We ran TASK on YbPdPtPb [P4/mmm] (3 + 3 superlattice) and found that its spectral reflectance at 589 nm is 69.79 %, its optical constant n at 589 nm is 1.848, its extinction coefficient κ (λ = 589 nm) is 4.045, its optical constant n at 193 nm is 1.207 and its extinction coefficient κ (λ = 193 nm) is 1.716.

When orthorhombic AlTa3 [Cmcm] is calculated with PBEsol, the spectral reflectance at 589 nm is 53.93 %, the optical constant n at 589 nm is 3.430 and the optical constant n at 193 nm is 1.583.

Measurements on SnO2 (tetragonal, P42/mnm) find a refractive index of 1.997 (293 K). When columbite-type SnO2 is calculated with r2SCAN (remark: doubtful: two programs disagree under PBEsol), the spectral reflectance at 589 nm is 12.75 %, the optical constant n at 589 nm is 2.111 and the extinction coefficient κ (λ = 193 nm) is 0.582.

We ran v2-sregTM on orthorhombic ordered Ba0.5Ca0.5Ag2 [Pmmm] ((1,1) superlattice) and found that its spectral reflectance at 589 nm is 65.17 %, its optical constant n at 589 nm is 1.387, its extinction coefficient κ (λ = 589 nm) is 3.199, its optical constant n at 193 nm is 0.967 and its extinction coefficient κ (λ = 193 nm) is 1.292.

We ran PBEsol on tetragonal AuCuRb2C4 [P4/mmm] ((2,2) superlattice) (remark: doubtful: differences from other cells or methods may come from unequal k-meshes, smearings or other settings) and found that its spectral reflectance at 589 nm is 23.72 %, its optical constant n at 589 nm is 2.821 and its extinction coefficient κ (λ = 589 nm) is 0.438.

We ran HSE06 on triclinic AlInGaScN4 [P1] ((2,2) superlattice) and found that its spectral reflectance at 589 nm is 16.41 %, its optical constant n at 589 nm is 2.361, its extinction coefficient κ (λ = 589 nm) is 0.000, its optical constant n at 193 nm is 2.817 and its extinction coefficient κ (λ = 193 nm) is 1.400.

When quaternary Heusler GaCoFeMn ((1,1) superlattice) is calculated with optB88-vdW, the spectral reflectance at 589 nm is 67.00 %, the optical constant n at 589 nm is 4.584, the extinction coefficient κ (λ = 589 nm) is 4.939, the optical constant n at 193 nm is 1.572 and the extinction coefficient κ (λ = 193 nm) is 1.910.

When orthorhombic GaZnPO [Pmc21] is calculated with BEEF-vdW, the spectral reflectance at 589 nm is 25.03 %, the optical constant n at 589 nm is 2.898, the extinction coefficient κ (λ = 589 nm) is 0.517, the optical constant n at 193 nm is 1.970 and the extinction coefficient κ (λ = 193 nm) is 2.185.

When tetragonal PtPdNi2Si2 [P4mm] ((1,1) superlattice) is calculated with r2SCAN, the spectral reflectance at 589 nm is 50.73 %, the optical constant n at 589 nm is 3.214, the extinction coefficient κ (λ = 589 nm) is 2.887, the optical constant n at 193 nm is 1.872 and the extinction coefficient κ (λ = 193 nm) is 1.875.

We ran r2SCAN on CdSnN2 [I-42d] and found that its spectral reflectance at 589 nm is 20.71 %, its optical constant n at 589 nm is 2.531, its extinction coefficient κ (λ = 589 nm) is 0.548, its optical constant n at 193 nm is 2.066 and its extinction coefficient κ (λ = 193 nm) is 1.056.

When monoclinic SnHfS4 [C2/m] is calculated with rev-vdW-DF2, the spectral reflectance at 589 nm is 35.74 %, the optical constant n at 589 nm is 3.423, the extinction coefficient κ (λ = 589 nm) is 1.321, the optical constant n at 193 nm is 2.203 and the extinction coefficient κ (λ = 193 nm) is 2.477.

We ran r2SCAN-L on AgCuAuInBi2 [Pmm2] (1 + 1 superlattice) and found that its spectral reflectance at 589 nm is 67.57 %, its optical constant n at 589 nm is 1.960, its extinction coefficient κ (λ = 589 nm) is 3.926, its optical constant n at 193 nm is 0.866 and its extinction coefficient κ (λ = 193 nm) is 1.806.

We ran r2SCAN on orthorhombic SnAu3 [Imm2] and found that its spectral reflectance at 589 nm is 74.45 %, its optical constant n at 589 nm is 1.998, its extinction coefficient κ (λ = 589 nm) is 4.722, its optical constant n at 193 nm is 1.269 and its extinction coefficient κ (λ = 193 nm) is 1.740.

When tetragonal NiPt2Ta [I4/mmm] is calculated with PBEsol, the spectral reflectance at 589 nm is 54.92 %, the optical constant n at 589 nm is 5.300, the extinction coefficient κ (λ = 589 nm) is 2.708, the optical constant n at 193 nm is 1.315 and the extinction coefficient κ (λ = 193 nm) is 2.186.

When tetragonal TiScGe [P4/nmm] is calculated with rSCAN, the spectral reflectance at 589 nm is 50.89 %, the optical constant n at 589 nm is 3.767, the extinction coefficient κ (λ = 589 nm) is 2.821, the optical constant n at 193 nm is 1.793 and the extinction coefficient κ (λ = 193 nm) is 2.374.

We ran TASK on tetragonal Pb2PtYb [P4/mmm] and found that its spectral reflectance at 589 nm is 77.58 %, its optical constant n at 589 nm is 1.479, its extinction coefficient κ (λ = 589 nm) is 4.500, its optical constant n at 193 nm is 0.935 and its extinction coefficient κ (λ = 193 nm) is 1.486.

When cubic CuCo4Ta [F-43m] is calculated with v2-sregTM (remark: doubtful), the spectral reflectance at 589 nm is 57.13 %, the optical constant n at 589 nm is 3.191, the extinction coefficient κ (λ = 589 nm) is 3.495, the optical constant n at 193 nm is 0.892 and the extinction coefficient κ (λ = 193 nm) is 2.353.

When tetragonal Ni2Mn2Pt [P4/n] ((2,2) superlattice) is calculated with PBEsol, the spectral reflectance at 589 nm is 74.45 %, the optical constant n at 589 nm is 2.752, the extinction coefficient κ (λ = 589 nm) is 5.385, the optical constant n at 193 nm is 1.105 and the extinction coefficient κ (λ = 193 nm) is 2.006.

When trigonal ZnMnSr2O2SeS [P3m1] ((2,2) superlattice) is calculated with N12-SX, the spectral reflectance at 589 nm is 13.91 %, the optical constant n at 589 nm is 2.190, the extinction coefficient κ (λ = 589 nm) is 0.010, the optical constant n at 193 nm is 2.604 and the extinction coefficient κ (λ = 193 nm) is 1.006.

When hexagonal ordered Zr0.5Ti0.5Te [P-6m2] ((1,1) superlattice) is calculated with r2SCAN, the spectral reflectance at 589 nm is 45.70 %, the optical constant n at 589 nm is 3.347, the extinction coefficient κ (λ = 589 nm) is 2.400, the optical constant n at 193 nm is 1.928 and the extinction coefficient κ (λ = 193 nm) is 2.232.

When cubic SnW3 [Pm-3n] is calculated with optPBE-vdW, the spectral reflectance at 589 nm is 57.44 %, the optical constant n at 589 nm is 4.386, the extinction coefficient κ (λ = 589 nm) is 3.495, the optical constant n at 193 nm is 1.998 and the extinction coefficient κ (λ = 193 nm) is 2.430.

We ran r2SCAN on Th2CuAgAsPO2 [Pm] (2 + 2 superlattice) and found that its spectral reflectance at 589 nm is 43.68 %, its optical constant n at 589 nm is 4.588, its extinction coefficient κ (λ = 589 nm) is 1.167, its optical constant n at 193 nm is 2.118 and its extinction coefficient κ (λ = 193 nm) is 1.621.

We ran MS1 on orthorhombic Al4N2PAs [Amm2] and found that its spectral reflectance at 589 nm is 20.56 %, its optical constant n at 589 nm is 2.633, its extinction coefficient κ (λ = 589 nm) is 0.242, its optical constant n at 193 nm is 2.670 and its extinction coefficient κ (λ = 193 nm) is 2.209.

We ran r2SCAN-L on Ti4Mn3Rh [P4/mmm] and found that its spectral reflectance at 589 nm is 59.02 %, its optical constant n at 589 nm is 4.680, its extinction coefficient κ (λ = 589 nm) is 3.663, its optical constant n at 193 nm is 0.750 and its extinction coefficient κ (λ = 193 nm) is 2.376.

We ran PBEsol on tetragonal GaAlNb2Zr2 [P4mm] ((1,1) superlattice) and found that its spectral reflectance at 589 nm is 49.51 %, its optical constant n at 589 nm is 3.245, its extinction coefficient κ (λ = 589 nm) is 2.772, its optical constant n at 193 nm is 1.591 and its extinction coefficient κ (λ = 193 nm) is 2.049.

We ran LDA on tetragonal PdTa2 [P4/nmm] and found that its spectral reflectance at 589 nm is 56.42 %, its optical constant n at 589 nm is 3.417, its extinction coefficient κ (λ = 589 nm) is 3.443, its optical constant n at 193 nm is 1.171 and its extinction coefficient κ (λ = 193 nm) is 2.430.

When Ta4CoNi [Cmme] (1 + 1 superlattice) is calculated with LDA, the spectral reflectance at 589 nm is 58.58 %, the optical constant n at 589 nm is 3.227, the extinction coefficient κ (λ = 589 nm) is 3.647, the optical constant n at 193 nm is 1.463 and the extinction coefficient κ (λ = 193 nm) is 2.387.

When orthorhombic Sn2HgCdSe2 [Pccm] ((1,1) superlattice) is calculated with r2SCAN-L, the spectral reflectance at 589 nm is 53.01 %, the extinction coefficient κ (λ = 589 nm) is 3.007, the optical constant n at 193 nm is 0.791 and the extinction coefficient κ (λ = 193 nm) is 1.502.

When tetragonal Mn4NbTaHf2 [P4/mmm] ((1,1) superlattice) is calculated with r2SCAN, the spectral reflectance at 589 nm is 54.41 % and the optical constant n at 193 nm is 1.332.

When orthorhombic SnCdSe [Cmme] is calculated with PBEsol+D3(BJ), the spectral reflectance at 589 nm is 65.74 %, the optical constant n at 589 nm is 3.983, the extinction coefficient κ (λ = 589 nm) is 4.656, the optical constant n at 193 nm is 0.849 and the extinction coefficient κ (λ = 193 nm) is 1.523.

We ran SCAN on hexagonal ordered Zr1.5Ti1.5Sn [P-6m2] ((1,1) superlattice) and found that its spectral reflectance at 589 nm is 55.72 %, its optical constant n at 589 nm is 2.847, its extinction coefficient κ (λ = 589 nm) is 3.304, its optical constant n at 193 nm is 1.674 and its extinction coefficient κ (λ = 193 nm) is 2.618.

When cubic Mg3Pt [Pm-3m] is calculated with r2SCAN, the spectral reflectance at 589 nm is 84.82 %, the optical constant n at 589 nm is 0.816 and the extinction coefficient κ (λ = 193 nm) is 1.542.